According to harmonic transition-state theory on rev-vdW-DF2, the reaction TiCpCl3* → TiCpCl2* + Cl* on Si-terminated C54-TiSi2(111) precovered with 17.6 Ti per nm² (1.36 nm² cell) (remark: this method missed its lab check on clean surfaces' barriers; may be too fast, as any rise to the separated fragments isn't counted) has a log10 of the reactive sticking coefficient at 300 °C of 0.0.
According to HSE06 on r²SCAN geometries, an H atom (neighbours Zn at 1.61 Å (which has 3 O), Zn at 2.21 Å (4 O), In at 2.34 Å (6 O); nearest O at 2.34 and 2.52 Å) at an O vacancy with one H 4.3 Å away (charge 0; as H on metal; the missing O was bonded to 2 In and 2 Zn; the metals nearest to the vacant site are Zn at 1.9 Å, In at 2.1 Å, Zn at 2.2 Å, Zn at 2.6 Å and Zn at 3.2 Å) in amorphous In-Ga-Zn oxide (In:Ga:Zn = 1:1:2) (remark: a learned potential made the glass; it may ionize in a larger cell; this form is never the stable one in HSE06) has a s-orbital spin population in the atom's PAW sphere of 0.007 electrons.